tetragonal polymorph of HfO$_{2}$ (P42/nmc) with 6.25% of its cation sites taken by Y and 3.12% by W, zero pressure, one Hf$_{29}$Y$_{2}$WO$_{64}$ SQS
functional: r2SCAN+rVV10
remark: this method missed its lab check; the tetragonal cell is distorted, and is tetragonal only on average; functionals disagree widely
direction-averaged clamped-strain static permittivity: 47.2
lowest principal static dielectric constant at constant strain: 20.3
intermediate principal clamped static permittivity ε^S: 56.6
maximum principal value of the clamped static dielectric tensor (constant strain): 64.7

freestanding (111)-oriented cubic fluorite CeO$_{2}$ (Fm-3m) film 5 cation layers thick, exchange of one O for 2 Cl on both faces, 1 per face per 51 Å² cell
functional: r2SCAN+rVV10
remark: not checked against measurements; the k-mesh can miss a band edge
ionisation energy (mean of both faces): 7.63 eV
electron affinity E$_{vac}$ − E$_{C}$ (avg. of both sides): 5.91 eV
calculated band-gap energy (counting any surface states): 1.72 eV

indium gallium oxide (amorphous, 1 In per 2 Ga), Ga atom (bonded to 4 O at 1.79 to 1.91 Å), sample 4, generated by quenching, no defect introduced
functional: r2SCAN with semicore states
remark: such values missed their lab check; a learned potential made the glass
NQCC C_Q for Ga-71: 16.7 MHz

hydroxylated wurtzite ZnO(0001) with 5.6 bridging OH/nm², reaction O-SnCl3* + H2O → O-SnCl2(OH)* + HCl (co-reactant's ligand exchange; following O-H* + SnCl4 → O-SnCl3* + HCl; the grafted Sn is bonded to one O and one OH of the surface), lateral cell area of 1.08 nm²
functional: r2SCAN+rVV10
remark: this method missed its lab check on barriers; a higher saddle may lie on the way; the barrier may be largely the molecule's release from another site; the polar slab has an unscreened field; the saddle may be that of another motion
barrier height referenced to the adsorbed state: 1.58 eV
TS energy vs. separated reactants: 0.15 eV
ΔE‡_rev (referenced to an intermediate): 0.12 eV
overall activation energy, largest rise from any state to a later one, with desorption included: 2.07 eV

the reaction MoCl5* → MoCl4* + Cl* on Mo(321) precovered with 7.2 Cl per nm², 1.11 nm² cell
functional: optB88-vdW//rev-vdW-DF2
remark: the same calculation in rev-vdW-DF2 missed its lab check on clean surfaces' barriers; the layer rearranges into a higher form than its reference, and a lower one may exist; an adsorbed state may be short-lived; it may split as it lands; the barrier may be too high, as the path starts above the reactants' lowest state; no saddle was found on the path
height of the proposed path's energy maximum above the individually adsorbed products: 2.12 eV

zinc-blende GaP (F-43m), Cd on Ga's site next to a vacancy of P, charge +1, spin 1/2, about Cs symmetry, nucleus: Cd with 3 P at 2.49 Å, part of the defect, 3.96 Å from the atom with the most spin
functional: HSE06
remark: this charge is never the stable one; the isotropic part lacks core polarization
cadmium-111 principal hyperfine constant smallest in magnitude: -52.5 MHz
principal component of the ¹¹¹Cd A tensor intermediate in absolute value: -52.6 MHz
cadmium-111 principal hyperfine constant largest in magnitude: -133 MHz

amorphous HfO$_{2}$ surface carrying 6.7 × 10¹⁴ OH/cm², band of the Mo-O stretch of O bonded to Mo (one mode per cell) at the reacting site after the step O-H* + MoO2Cl2 → O-MoO2Cl* + HCl, A$_{cell}$ = 1.2 nm²
functional: r2SCAN+rVV10
remark: one small patch, and a learned potential made the glass; the product may have lower forms
mean length of the bonds involved in the stretch: 1.680 Å
longitudinal interatomic force constant (Cartesian IFC) of the bond: 50.5 eV/Å²

gaseous SbCl2(OtBu), name: (tert-butoxo)dichloroantimony
functional: G0W0@ωB97X-D3(BJ)//ωB97X-D3(BJ)
remark: not checked against measurements
electron binding energy of occupied level 8, numbered downward from the highest with degenerate levels taken together: 13.3 eV
electron binding energy of occupied level 9, numbered downward from the highest with degenerate levels taken together: 13.6 eV
electron binding energy of occupied level 10, numbered downward from the highest with degenerate levels taken together: 13.7 eV
electron binding energy of occupied level 11, numbered downward from the highest with degenerate levels taken together: 14.3 eV
electron binding energy of occupied level 12, numbered downward from the highest with degenerate levels taken together: 15.6 eV
electron binding energy of occupied level 13, numbered downward from the highest with degenerate levels taken together: 16.0 eV

IrCp(CO)2 adsorbed on Ir(111) precovered with 5.6 NH per nm², lateral cell area: 1.61 nm²
functional: RPBE//rev-vdW-DF2
remark: the same calculation in rev-vdW-DF2 missed its lab check on clean surfaces; the layer rearranges into a lower form than its reference; the layer has a lower arrangement that the search missed; the search may have missed a lower arrangement of the layer
E$_{ads}$ (negative if bound): -0.34 eV

gas-phase dissociative electron attachment e⁻ + SbCl2(OtBu) → SbCl(OtBu) + Cl⁻
functional: CCSD(T)//ωB97X-D3(BJ)
remark: not checked against measurements
thermochemical threshold E$_{th}$(0 K): -0.01 eV

amorphous In-Zn oxide (In:Zn = 2:1), In atom (neighbours O at 2.09, 2.12, 2.14 and 2.19 Å; H at 2.35 Å; nearest metal Zn at 3.11 Å; 2.16 Å from the defect) at an O vacancy holding one H (charge 0; as H on metal; the missing O was bonded to 2 In and 1 Zn; nearest metals In at 2.1 Å, In at 2.2 Å, Zn at 2.8 Å, In at 3.5 Å and Zn at 3.7 Å)
functional: HSE06 on r2SCAN geometries
remark: a learned potential made the glass; it may ionize in a larger cell; this form is never the stable one in HSE06
s-orbital spin population in the atom's PAW sphere: 0.006 electrons
p contribution to the atom's net spin in its projector augmented-wave (PAW) sphere: 0.004 electrons
spin-up minus spin-down d occupation in the atom's PAW sphere: 0.002 electrons

a shorted capacitor of wurtzite Al0.67Sc0.33N (0001) between Ti-ended TiN(111) electrodes, 8 cation planes thick, ordered alloy with zigzag chains of the rarer cation, rock-salt TiN strained to fit the film, single domain, with Al in place of the metal of the electrode's first plane at its top interface, at the bottom electrode
functional: r2SCAN+rVV10
remark: this method missed its lab check; the electrode is strained by up to 5.6%; an interface reacted; includes any change in the interface's bonding
ΔΦ$_{B}$ for electrons (P away from electrode − P toward electrode): -1.05 eV
effective screening length: -0.041 Å

monoclinic ZrO$_{2}$ (P2$_{1}$/c, No. 14), zirconium-site tantalum neighboring oxygen-site chlorine, energetically preferred configuration in each charge state
functional: HSE06
remark: not checked against measurements
V$_{rel}$ (q = 0): 3.5 Å^3

α-Ga2O3 (R-3c), P on Ga's site, charge +2
functional: PBEsol (partly with r2SCAN force constants) + T-matrix
remark: not checked against measurements; the defect's scattering is probably a little low; a charged defect's resonance can depend on the cell's size
lowest resonance frequency of phonon scattering from scattering phase shifts, sharp and broad resonances alike: 3.3 THz

alpha-Ge, nitrogen substitutional neighboring an aluminum substitutional, energetically preferred configuration in each charge state
functional: HSE06
formation energy change ΔE$_{form}$ of the defect in charge state 0 for a -1.5% hydrostatic change in cell volume: -188 meV
formation energy change ΔE$_{form}$ of the defect in charge state 0 for a +1.5% hydrostatic change in cell volume: 178 meV
change in defect formation energy at -2% biaxial strain in the (001) plane, most favorable orientation, charge state 0: -347 meV
change in defect formation energy at +2% biaxial strain in the (001) plane, most favorable orientation, charge state 0: 290 meV
formation enthalpy change of the defect in charge state 0 with uniaxial loading along [110] to -1% strain, preferred orientation: -84 meV
formation enthalpy change of the defect in charge state 0 with uniaxial loading along [110] to +1% strain, preferred orientation: 71 meV

HfSiO4 (I41/amd), Si on Hf's site next to Si on Hf's site, charge -1, spin 1/2, about C1 symmetry, nucleus: Hf with 8 O at 2.06 to 2.31 Å, 3.19 Å from the atom with the most spin
functional: DD-PBE0 on HSE06 geometries
remark: this charge is never the stable one
Voronoi spin population of the atom: 0.000 electrons

O loss from CO$_{2}$* to give CO* and O* on the Si-terminated (112) facet of tetragonal-phase WSi$_{2}$ already covered by 12.9 O adatoms per nm², lateral cell area: 1.24 nm²
functional: rev-vdW-DF2
remark: the surface itself rearranges; the layer rearranges into a higher form than its reference, and a lower one may exist; may include a further rebuilding of the surface
d(O–C) at the transition state for the bond being cleaved: 1.95 Å
ν$_{imag}$ of the transition state (magnitude, slab frozen): 134 1/cm
net QTAIM charge on the adsorbate in the transition state: -1.58 e
ZPE(TS) − ZPE(reactant state): -0.06 eV

Si (Fd-3m), interstitial Zr at the 90° Shockley partial, Burgers vector 1/6⟨112⟩, line along ⟨110⟩, glide plane (111), core structure: glide set, with the single-period reconstruction, one defect per 15.4 Å of line
functional: dielectric-dependent r2SCAN hybrid on r2SCAN geometries
remark: the same calculation in r2SCAN missed its lab check; the clean core has a lower form, which was corrected for
defect–dislocation binding energy for q = +1, positive for attraction: 1.23 eV

h-BN, vacancy on the nitrogen sublattice neighboring boron-site carbon, at the measured lattice, charge -1, spin 1/2, about C1 symmetry, nucleus: C with 2 B at 1.55 to 1.71 Å and 1 N at 1.60 Å, part of the defect and with the most spin
functional: HSE06
remark: this charge is never the stable one
¹³C hyperfine A-tensor eigenvalue closest to zero: 18.8 MHz
A(¹³C) principal value (second largest in magnitude): 20.1 MHz
largest-magnitude principal value of the ¹³C hyperfine tensor: 196 MHz
core-polarization correction to the ¹³C Fermi-contact hyperfine coupling: -67.6 MHz

Al(CH3CH(CH2)CH3)2(EtCp) adsorbed on Al/Ru-terminated RuAl(110)
functional: rev-vdW-DF2
remark: this method missed its lab check; an adsorbate's ring lies on the surface, and has nearly left its metal; some starts fell apart, so it may be short-lived
E$_{ads}$ (negative if bound): -3.56 eV
energy of formation from Al(s), CH$_{4}$(g) and H$_{2}$(g): 8.49 eV

amorphous In-Ga-Zn oxide (In:Ga:Zn = 3:2:1), O atom (bonded to 1 In, 1 Ga and 2 Zn; 2.92 Å from the defect) at interstitial H (charge -1; as H on metal; nearest metals Zn at 1.7 Å, Zn at 1.8 Å, Ga at 3.1 Å, Zn at 3.1 Å and Ga at 3.2 Å)
functional: HSE06 on r2SCAN geometries
remark: such values missed their lab check; a learned potential made the glass; usually not the lowest form at this charge
C_Q(¹⁷O): 1.79 MHz

indium gallium oxide (amorphous, 1 In per 5 Ga), O atom (bonded to 1 In and 2 Ga; to 1 In and 3 Ga without the defect; 2.46 Å from the defect) at an O vacancy (charge +2; the missing O was bonded to 1 In and 2 Ga; nearest metals Ga at 2.5 Å, In at 2.7 Å, In at 3.4 Å, Ga at 3.6 Å and Ga at 3.7 Å)
functional: LAK on r2SCAN geometries
remark: such values missed their lab check; a learned potential made the glass; includes a lasting rearrangement of the glass
C_Q(¹⁷O): 5.01 MHz

elementary step HCOOH* ⟶ COOH* + H* on a Ru(0001) surface precovered with 2,3-dimethylbutadiene at 1.3 nm⁻², 1.59 nm² cell, dmbd: 2,3-dimethylbutadiene
functional: harmonic transition-state theory on RPBE//rev-vdW-DF2
log₁₀ of the forward rate constant k$_{f}$ (s⁻¹) at 200 °C: 6.9
log₁₀ of the forward rate constant k$_{f}$ (s⁻¹) at 300 °C: 7.8
log₁₀ of the forward rate constant k$_{f}$ (s⁻¹) at 400 °C: 8.5
log10 of the reverse reaction rate per site in s⁻¹ at unit coverages and 300 °C: 2.0

ordered AlSb$_{0.5}$As$_{0.5}$ (P-4m2, No. 115), arsenic-site carbon, atomically ordered alloy, each species in equilibrium with its pure elemental phase
functional: r2SCAN+rVV10 with HSE06 band edges
remark: not checked against measurements
energy of defect formation with the Fermi level at the gap centre: 2.28 eV
most stable charge state with the Fermi level at midgap: -1 e

Ti (P63/mmc), Cl trapped at a vacancy, Cl next to 5 Ti
functional: r2SCAN
remark: rough, from a coarse k-mesh
relaxation volume ΔV$_{rel}$: 8.4 Å^3

ZnO in the NaCl (B1) structure with 2.08% hafnium on the metal sites and compensating metal vacancies on 2.08% of them, zero pressure, one Zn$_{46}$HfO$_{48}$ SQS
functional: r2SCAN
remark: the same calculation in r2SCAN+rVV10 missed its lab check
total energy relative to the wurtzite structure: 164.5 meV per formula unit

gallium zinc oxide (amorphous, 5 Ga per 1 Zn), O atom (bonded to 2 Ga and 1 Zn; 3.82 Å from the defect) at interstitial H (charge -1; as a hydroxyl; nearest metals Ga at 2.3 Å, Ga at 2.5 Å, Ga at 2.6 Å, Zn at 2.7 Å and Ga at 2.9 Å)
functional: HSE06 on r2SCAN geometries
remark: such values missed their lab check; a learned potential made the glass; metals trap two of the electrons
C_Q(¹⁷O): 5.16 MHz

a Si dangling bond (backed by three Si) with added Cl near the interface of Si2N2O on Si(001), 1.0 Å into the Si from interface 2
functional: r2SCAN
remark: one site in one model; shallow levels aren't counted; a lower structure may be missing
single stable charge state over the full range of E$_{F}$ in the Si gap: 0.00 e

Gd substituting for Ga at the 180° domain wall on (21-30) in wurtzite GaN, IDB* with kinks 2.5 u.c. apart, migration step = shift of the existing kinks, q = 0, A$_{wall}$ = 87 Å² per defect
functional: r2SCAN on r2SCAN+rVV10 geometries
remark: not checked against measurements
barrier to the wall stepping through the defect in the more favorable direction: 0.845 eV
E$_{b}$ (wall step through the defect, harder direction): 0.863 eV
ΔE$_{barrier}$ for the DW to pass the defect, overall, easier direction: 1.262 eV
overall barrier to wall passage through the defect, higher-barrier direction: 1.354 eV
barrier to domain-wall motion in the defect-free reference, same wall area: 1.135 eV

atomic N on the Si-terminated MnP-type RhSi(011) surface, axes b < a < c, the most weakly bound atom of an adsorbed layer of 5.1 N atoms/nm² (4 per cell), with the others left on the surface, most stable site
functional: rev-vdW-DF2
remark: metastable, as a structure with another adatom moved lies lower
height h of N above the top atoms of the bare surface: 0.96 Å
shortest N–Si distance: 1.74 Å
shortest N–Rh distance: 2.19 Å
distance from N to its nearest N neighbor in the adlayer: 2.91 Å
N Bader charge: -1.68 e

decomposition of Ni(CH$_{2}$CHCH$_{2}$)$_{2}$* to Ni(CH$_{2}$CHCH$_{2}$)(CH$_{2}$CHCH)* + H* on the Ni/Si termination of NiSi(111) in the presence of preadsorbed nickel (7.8 atoms/nm²), lateral cell area: 1.16 nm²
functional: harmonic transition-state theory on r2SCAN+rVV10//rev-vdW-DF2
remark: the same calculation in rev-vdW-DF2 missed its lab check on clean surfaces' barriers; the barrier may be far too high, as the path may not begin at the reactant's lowest pose; a lower path, on which other bonds change too, may exist; may be too fast, as any rise to the separated fragments isn't counted
log10 of the reactive sticking coefficient at 300 °C: 0.0

a Ge dangling bond (backed by two Si and one Ge) near the interface of SiO2 on relaxed Si0.5Ge0.5(001), 0.5 Å into the Si0.5Ge0.5 from interface 2, total charge +1, reaction: Ge-H + H in a bond of the channel → bare Ge + H2
functional: r2SCAN
remark: one path at one site in one model; the same calculation in HSE06 missed its lab check
reverse reaction barrier: 0.57 eV